Calculated properties

crystal  space group  case  theory  remark  result
SiC  F-43m, cubic  under equibiaxial tensile strain in the (100) plane, relaxed along the normal  DFT-r2SCAN  -  lowest phonon frequency at 24% biaxial strain (small-supercell wavevectors, translational modes excluded, negative if imaginary) 5.19 THz
gaseous Ir(O2CH)  -  name: (formato)iridium  G0W0@ωB97X-D3(BJ)//ωB97X-D3(BJ)  not checked against measurements; a ground state's spin is unsure  vertical ionization energy from occupied level 1 (counted from the HOMO, degenerate levels as one) 8.2 eV; vertical ionization energy from occupied level 2 (counted from the HOMO, degenerate levels as one) 8.4 eV; vertical ionization energy from occupied level 3 (counted from the HOMO, degenerate levels as one) 8.7 eV; vertical ionization energy from occupied level 4 (counted from the HOMO, degenerate levels as one) 8.9 eV; vertical ionization energy from occupied level 5 (counted from the HOMO, degenerate levels as one) 9.2 eV; vertical ionization energy from occupied level 6 (counted from the HOMO, degenerate levels as one) 9.8 eV
monoclinic ZrO2  P21/c  Ni on Zr's site, net spin 1 μB at charge -1 and 2 μB at charge -2  DFT-r2SCAN  such values missed their lab check  lattice relaxation energy in charge state -1, starting from the relaxed structure of charge state -2 0.92 eV; electron–phonon coupling strength (Huang–Rhys factor) in charge state -1, from the geometry of charge state -2 18; 1D effective phonon energy ħΩ, charge -1, -1/-2 CCD 42 meV; lattice relaxation energy in charge state -2, starting from the relaxed structure of charge state -1 1.07 eV; electron–phonon coupling strength (Huang–Rhys factor) in charge state -2, from the geometry of charge state -1 23; 1D effective phonon energy ħΩ, charge -2, -1/-2 CCD 40 meV
bare α-Al2O3(0001)  -  reaction SiH4 → SiH3* + H* (dissociative adsorption), 1.37 nm² surface cell  transition-state theory on HSE06-D3(BJ)//r²SCAN+rVV10  r2SCAN+rVV10 missed its lab check on barriers; other bonds change too  log10(kf/s⁻¹) at 400 °C starting from the adsorbed pre-reaction complex 9.2